DFT results

* Ir2Mg2Si (P4/mbm), neutral Vac_Mg, supercell size: 40 atoms: revTPSS density of states within about 0.4 eV of the Fermi level 0.362 states/eV per atom
* D019 WIr3 (P63/mmc): optB86b-vdW density of states within about 0.4 eV of the Fermi level 0.572 states/eV per atom